Calculated properties

compound & case & functional & remark & result \\
\hline
a-SiO$_2$ at a surface coverage of 4.1 OH/nm² & reaction O-H* + SiMe(OMe)3 → O-SiMe(OMe)2* + MeOH (first ligand exchange), A$_{cell}$ = 1.45 nm² & HSE06-D3(BJ)//r²SCAN+rVV10 & not checked against measurements; one patch of a glass that a learned potential made & binding energy of the reactant to the surface (negative if bound) -1.32 eV; reaction energy from separated reactants to separated products -0.90 eV; E(separated products) − E(separated reactants) at the best site found -1.01 eV; energy of reaction with all products still adsorbed, relative to the isolated reactants -1.27 eV; desorption energy of the gas-phase product 0.36 eV \\
Ge(100)-(2×1), with one OH and one H on each dimer, and every OH on the same side of the row & reaction O-H* + HfCl4 → O-HfCl3* + HCl (first ligand exchange), 1.28 nm² cell & r²SCAN+rVV10 & not checked against measurements & E$_{ads}$ of the unreacted molecule (negative = bound) -1.66 eV; reaction energy from separated reactants to separated products -0.70 eV; E(adsorbed products) − E(separated reactants), before desorption -0.86 eV; desorption energy of the gaseous product 0.15 eV \\